rutile tin dioxide, Zn(Sn) defect, charge +1, spin 3/2, about Cs symmetry, nucleus: Sn with 6 O at 2.00 to 2.16 Å, 2.16 Å from the atom with the most spin, mean of 2 alike by PBEsol on HSE06 geometries (remark: a lower, rearranged state exists; not a gapped ground state in this method; the isotropic part lacks core polarization) -> isotropic ¹¹⁹Sn hyperfine coupling a 71.0 MHz, axial ¹¹⁹Sn hyperfine coupling b (A∥ = a + 2b) 1.70 MHz
monoclinic HfO2 [P21/c], Mg on Hf's site next to Sn on Hf's site, charge -1, spin 1/2, about C1 symmetry, nucleus: Sn with 7 O at 2.04 to 2.36 Å, part of the defect, 2.21 Å from the atom with the most spin by PBEsol on HSE06 geometries (remark: this charge is never the stable one; the isotropic part lacks core polarization) -> isotropic ¹¹⁹Sn hyperfine coupling a 157 MHz, axial ¹¹⁹Sn hyperfine coupling b (A∥ = a + 2b) 3.58 MHz
α-quartz silica, Al(Si)-Sn(Si) pair, charge +1, spin 1, about C1 symmetry, nucleus: Sn with 4 O at 1.87 to 2.05 Å, part of the defect, 2.05 Å from the atom with the most spin by PBEsol on HSE06 geometries (remark: HSE06, which gave the structure, may spread the hole too far; the isotropic part lacks core polarization) -> isotropic ¹¹⁹Sn hyperfine coupling a 104 MHz, axial ¹¹⁹Sn hyperfine coupling b (A∥ = a + 2b) 3.09 MHz
wurtzite gallium nitride, Fe(Ga)-Sn(Ga) pair, charge 0, spin 2, about Cs symmetry, nucleus: Sn with 4 N at 2.00 to 2.07 Å, part of the defect, 3.25 Å from the atom with the most spin by DFT-HSE06 (remark: the isotropic part lacks core polarization) -> isotropic ¹¹⁹Sn hyperfine coupling a 9.06 MHz, axial ¹¹⁹Sn hyperfine coupling b (A∥ = a + 2b) -0.83 MHz